Computed values

Crystal; Space group; Case; Functional; Result
Cu3ZrTeI5; P31; temperature: 300; Boltzmann equation in PET-MAD, on a structure that the potential relaxed and DFT didn't; phonon ⟨Γ/ω⟩ at 300 K (MLIP, BTE) 39.97 %
Cs4VSe4; P-43n; temperature: 300; Boltzmann equation in PET-OMat, on a structure that the potential relaxed and DFT didn't; "phonon ⟨Γ/ω⟩ at 300 K (MLIP, BTE) 6.74 %; off-diagonal fraction κOD/κL at 300 K (phonon Boltzmann transport, MLFF) 38.50 %; fraction of the scattering of heat-carrying phonons arising from four-phonon (4ph) processes at 300 K in a Boltzmann transport calculation with a machine learning interatomic potential (MLIP) 14.5 %; phonon mean-free-path at a normalised accumulated thermal conductivity of 0.5 at 300 K (Peierls–Boltzmann equation, ML interatomic potential) 12.7 nm"
Cs2Sn2Te3; I213; temperature: 300; Boltzmann equation in PET-MAD, on a structure that the potential relaxed and DFT didn't; phonon ⟨Γ/ω⟩ at 300 K (MLIP, BTE) 12.18 %
CsCuTeI6; P1; temperature: 300; Boltzmann equation in PET-MAD, on a structure that the potential relaxed and DFT didn't; phonon ⟨Γ/ω⟩ at 300 K (MLIP, BTE) 12.54 %